Calculated properties

| Compound | Space group | Theory | Remark | Result |
|---|---|---|---|---|
| Be3CdS3Se | R3m | r2SCAN meta-GGA | - | hole mass (harmonic mean over directions) 0.513 m_e |
| tetragonal Au1 H3 K1 | I4/mmm, no. 139 | r2SCAN meta-GGA | - | hole mass (harmonic mean over directions) 0.278 m_e |
| triclinic Au2 Ge1 Se2 Te2 Zn1 | P1, no. 1 | vdW-DF-C09 | - | hole mass (harmonic mean over directions) 0.354 m_e |
| In2BN2P | Imm2 | MVS | - | hole mass (harmonic mean over directions) 0.211 m_e |
| rhombohedral Ba1 Se1 Sr1 Te1 | R3m, no. 160 | PBEsol+D3 | - | hole mass (harmonic mean over directions) 0.394 m_e |
| rhombohedral Au1 Ba2 P1 | R-3m, no. 166 | HSE06 hybrid DFT | doubtful | hole mass (harmonic mean over directions) 2.454 m_e |
| triclinic Au1 Cl1 Se1 | P-1, no. 2 | r2SCAN+D3(BJ) | doubtful | hole mass (harmonic mean over directions) 1.606 m_e |
| orthorhombic O3 Sr2 Zn1 | Immm, no. 71 | EV93 | doubtful | hole mass (harmonic mean over directions) 1.080 m_e |
| rhombohedral Cl6 K1 Pb2 Tl1 | R3, no. 146 | mBJ | - | hole mass (harmonic mean over directions) 0.607 m_e |
| tetragonal Au1 Cd2 Ga1 Te4 | I-42m, no. 121 | r2SCAN meta-GGA | - | hole mass (harmonic mean over directions) 0.115 m_e |
| trigonal Li1 Rh1 Se2 | P-3m1, no. 164 | MS2 | - | hole mass (harmonic mean over directions) 0.796 m_e |
| rhombohedral La1 O3 Sb1 | R3m, no. 160 | DFT (PBEsol) | - | hole mass (harmonic mean over directions) 1.300 m_e; shear modulus (Hill average) 14.03 GPa; Young's modulus (Hill average) 38.54 GPa; elastic constant C11 120.9 GPa; elastic constant C12 88.61 GPa |
| trigonal Cl6 Cs1 In1 Zn1 | P312, no. 149 | r2SCAN meta-GGA | doubtful | hole mass (harmonic mean over directions) 2.853 m_e |
| orthorhombic Cs3 Hg1 Rb3 Te3 Zn2 | Imm2, no. 44 | DFT (PBEsol) | doubtful | hole mass (harmonic mean over directions) 1.291 m_e |
| monoclinic Ag2 In2 Se1 Te3 | C2, no. 5 | HISS+SOC | - | hole mass (harmonic mean over directions) 0.197 m_e; energy of mixing from AgInTe2 and AgInSe2 in the I-42d structure 7.351 meV/atom |
| rhombohedral Al2 As4 In3 P1 | R3m, no. 160 | r2SCAN meta-GGA | - | hole mass (harmonic mean over directions) 0.169 m_e |